Ti4Sb4Te3Se (C2, no. 5)
functional: r2SCAN meta-GGA
electronic DOS in a window of about ±0.4 eV centered on the Fermi energy: 0.269 states/eV per atom
alloy formation enthalpy from the Immm parent compounds TiSbTe and TiSbSe: 11.34 meV/atom

Cs2TiF4Cl2 (C2/m), (010) surface, 3.4 Å film
functional: DFT-LDA
remark: doubtful: it includes the strain energy of another functional's geometry
specific surface energy: 0.21 J m⁻²

Mg8Bi (I4/mmm, no. 139), (101) facet, slab thickness = 12.1 Å
functional: MS-PBEl
electronic DOS in a window of about ±0.2 eV centered on the Fermi energy: 0.482 states/eV per atom

MgCd5Te6 (R3, no. 146), neutral Cd vacancy (site 3 of 3), 24-atom cell, μ_i = μ_i(pure element)
functional: MACE-MPA-0 (machine-learned potential)
formation energy E_f: 1.91 eV

BeZnSn2As4 (I-4, no. 82)
functional: PET-MAD-S 1.6 (machine-learned potential)
atomic volume: 23.8 A^3/atom

Sc2AgAl2 (P4/mbm), Pt substituting for Ag, 1 in 6
functional: HSEsol
electronic DOS in a window of about ±0.4 eV centered on the Fermi energy: 0.507 states/eV per atom

K2SrZn2S4 (C2/m), neutral K vacancy, 27-atom cell
functional: r²SCAN+rVV10
remark: doubtful: the moment doesn't fit the electron count, so bands are partly filled on this k-mesh
total magnetization of the cell: 0.549 μ_B
largest atomic spin magnetic moment: 0.070 μ_B

LiTaO3 (Cmcm, no. 63), (010) facet, slab thickness = 3.8 Å
functional: DFT (PBEsol)
specific surface energy: 3.19 J m⁻²

SnSi7 (P21/m), neutral Cu interstitial, 32-atom cell
functional: r2SCAN meta-GGA
largest displacement of a host atom: 0.636 Å

HfTa2C2 (Immm, no. 71)
functional: HSE06 hybrid DFT
electronic DOS in a window of about ±0.2 eV centered on the Fermi energy: 0.243 states/eV per atom

MgPb3S4 (C2/m, no. 12)
functional: r2SCAN meta-GGA
calculated width of the largest electronic gap close to E_F: 0.392 eV
calculated occupied-unoccupied gap: 0.392 eV

MgTe (Pmmn, no. 59), (010) facet, slab thickness = 21.0 Å
functional: DFT (PBEsol)
ionization potential: 5.77 eV

Re3P4 (P-1, no. 2)
functional: r2SCAN meta-GGA
lattice parameter a: 3.030 Å
b lattice parameter: 6.040 Å
c-axis length: 6.279 Å

Sr2Ti2AsSbOF2 (I4mm, no. 107)
functional: DFT (PBEsol)
electronic DOS in a window of about ±0.2 eV centered on the Fermi energy: 0.424 states/eV per atom
G_H: 40.79 GPa
VRH-averaged elastic modulus E: 104.2 GPa
C11: 155.9 GPa
C12: 80.95 GPa
C13: 48.21 GPa

TaNb2W3Al2 (C2, no. 5)
functional: SCAN
remark: doubtful: it includes the strain energy of another functional's geometry
enthalpy of formation: -0.12 eV per atom

VMoRu6 (Amm2, no. 38)
functional: HSE06 hybrid DFT
calculated energy gap: 0.00 eV

TaRu5Al4 (P4/mmm, no. 123), neutral Ru antisite on the Ta site, calculated in a cell of 40 atoms
functional: r²SCAN+SOC
electronic DOS in a window of about ±0.4 eV centered on the Fermi energy: 0.627 states/eV per atom

SnSi8C (Cm, no. 8), (010) facet, slab thickness = 7.4 Å
functional: HISS
electron affinity χ: 4.97 eV

Pd4CuIn (C2/m), Pt substituting for Pd (next to 2 Cu, 3 In and 7 Pd), 1 in 24
functional: PET-OMat-S (machine-learned potential)
substitutional energy: 0.11 eV

InAl3P2Sb2 (Cmm2, no. 35), Ge replacing Sb, 1-in-8 replacement
functional: DFT-LDA
remark: doubtful: it includes the strain energy of another functional's geometry
substitutional energy: 0.73 eV

δ-Al3Ni2, As replacing Al (11-fold site), 1-in-18 replacement
functional: SCAN
remark: doubtful: it includes the strain energy of another functional's geometry
substitutional energy: 0.65 eV

La3Pt2NiIn3 (P-62m, no. 189)
functional: r²SCAN+rVV10
atomic volume: 23.1 A^3/atom

TaMnRh6 (P4/mmm), Hf substituting for Ta, 1 in 4
functional: PBEsol+DMFT
largest persistent d-electron local moment in the paramagnet: 3.673 μ_B
largest instantaneous d-shell moment m_inst: 3.839 μ_B

LiUFe4P4 (Cmmm, no. 65)
functional: r2SCAN meta-GGA
remark: doubtful: the cells may be in different spin or electronic states, so their differences needn't come from the stated change
electronic DOS in a window of about ±0.4 eV centered on the Fermi energy: 0.670 states/eV per atom
alloy formation enthalpy from the I4/mmm parent compounds UFe2P2 and LiFe2P2: 35.01 meV/atom